Calculated properties

clean Ru(0001), reaction TiBr4 → TiBr3* + Br*, A = 1.01 nm² per cell / r2SCAN+rVV10 (remark: other bonds change too) / Ti-Br distance at the transition state (a bond that the reaction breaks): 3.11 Å / lower bound on the transition state's imaginary frequency: 56 cm-1 / zero-point correction to the transition-state energy (relative to the separated reactants): -0.01 eV